DFT (PBEsol) run on NiAl (Pm-3m, No. 221), P randomly substituted for Al, defect-to-lattice-site ratio 2.8:100, corresponding to 6% of the aluminum positions finished: shortest distance from P to the nearest P = 3.07 Å, shortest distance from P to the nearest Al = 2.79 Å, shortest distance from P to the nearest Ni = 2.28 Å, shortest distance from Al to the nearest Al = 2.75 Å, shortest distance from Al to the nearest Ni = 2.40 Å, shortest distance from Ni to the nearest Ni = 2.55 Å